Calculated properties

## Ir4Ga8B (I4_1/acd)
r2SCAN results
N(E_F): 0.29 per eV per atom

## Ba3Rh2HfO9 (P-3m1)
r2SCAN results
ΔH_f: -2.4 eV atom⁻¹

## Ir3Pt (P4/mmm)
r2SCAN results
Fermi-level DOS projected onto Ir 5d orbitals (per eV per Ir atom): 0.97
Fermi-level DOS projected onto Pt 5d orbitals (per eV per Pt atom): 0.90

## Zr2B (Cmcm)
r2SCAN results
real permittivity ε′ at 633 nm: -2.9
imaginary permittivity ε″ at 633 nm: 16

## La3Zn2Ga (Cmmm)
r2SCAN results
CIE 1976 lightness: 83
a* coordinate in CIELAB color space: -3
b* coordinate in CIELAB colour space: 1
chroma C*: 3

## Ag2Cr3SbS8 (R-3m)
r2SCAN results
Sb 5p orbital occupancy per atom: 2.4
S 3p orbital occupancy per atom: 4.7
DOS-weighted average of E − E_VBM over occupied S 3p states: -3.23 eV

## Tl2MgRh3F12 (R-3m)
r2SCAN results
Tl 6s orbital occupancy per atom: 1.9
DOS-weighted average of E − E_F over occupied Tl 6s states: -5.02 eV
Tl 6p orbital occupancy per atom: 0.3
DOS-weighted average of E − E_F over occupied Tl 6p states: -5.69 eV
Rh 4d orbital occupancy per atom: 7.2
DOS-weighted average of E − E_F over occupied Rh 4d states: -2.93 eV

## fergusonite lanthanum niobate
r2SCAN results
mean net atomic charge of La from Bader analysis: 2.25 e
mean net atomic charge of Nb from Bader analysis: 2.77 e
mean net atomic charge of O from Bader analysis: -1.25 e

## potassium fluoroselenite (P2_1/m)
GW (G0W0@r²SCAN) results
calculated band-gap energy: 6.9 eV

## CuAuSn (I4/mmm)
r2SCAN results
interband ε_2 at 3 eV: 9.1
interband ε_2 at 5 eV: 4.4

## Mg2PtBi (P4/mmm)
r2SCAN results
magnesium electric field gradient (V_zz): 0.91 ×10²¹ V/m²
asymmetry parameter η of the Mg EFG tensor: 0.00
abs(C_Q) for Mg: 4.36 MHz
highest pure quadrupole resonance frequency of magnesium: 1.31 MHz
bismuth electric field gradient (V_zz): -24.5 ×10²¹ V/m²
asymmetry parameter η of the Bi EFG tensor: 0.00

## BaPdO3 (C2/m)
r²SCAN + spin-orbit coupling results
r2SCAN gap with SOC: 1.82 eV

## Sr2Pt3Ga4Al (P-4m2)
r2SCAN results
real permittivity ε′ at 633 nm: -10
imaginary permittivity ε″ at 633 nm: 15

## Rb4Sn3Cl10 (I4/mmm)
r²SCAN+rVV10 results
calculated band-gap energy: 1.1 eV

## BaCeCrN4 (P2_1/m)
r2SCAN results
ΔH_f: -1.1 eV atom⁻¹

## Ba2YAlS5 (Cmc2_1)
r²SCAN+rVV10 shifted to the HSE06 gap results
long-wavelength index of refraction: 2.21
ε_inf: 4.91
refractive index at 589 nm: 2.30
static electronic birefringence: 0.037
Δn(589 nm): 0.043
ν_d: 18

## Zr3NbN3 (Cmcm)
r2SCAN results
mean net atomic charge of Zr from Bader analysis: 1.76 e
mean net atomic charge of Nb from Bader analysis: 0.51 e
mean net atomic charge of N from Bader analysis: -1.93 e

## copper selenite (P-1)
r²SCAN+U results
ΔH_f: -0.9 eV atom⁻¹
lab value: CuSeO3 (orthorhombic, Pbca): formation enthalpy -431.5 kJ/mol (298 K)

## tin(II) metaphosphate (C2/c)
r2SCAN results
energy above the hull (EAH): 69 meV per atom
cohesive energy: 5.08 eV atom⁻¹
density: 3.11 g cm⁻³
SOC-corrected formation energy: -2.063 eV atom⁻¹
lab value: SnP2O6 (amorphous): density 3.38 g/cm³ (296 K)

## NiInGe (F-43m)
r2SCAN results
ΔH_f: -0.1 eV atom⁻¹

## Sr9Ni7O21 (R-3c)
r²SCAN+U results
energy above the hull (EAH): 3 meV per atom
density: 5.49 g cm⁻³

## Co3Ni2 (P4/mmm)
r2SCAN results
real permittivity ε′ at 633 nm: -9.7
imaginary permittivity ε″ at 633 nm: 23

## η-carbide-type Ti4Cu2O
r2SCAN results
mean net atomic charge of Ti from Bader analysis: 1.12 e
mean net atomic charge of Cu from Bader analysis: -1.49 e
mean net atomic charge of O from Bader analysis: -1.48 e

## Cu15Ga4Si (P4/mmm)
r2SCAN results
absorption cross section per unit volume of a small sphere in water from 400 to 700 nm: 25 μm²/μm³
absorption cross section per unit volume of a small sphere in water from 700 to 1350 nm: 2.3 μm²/μm³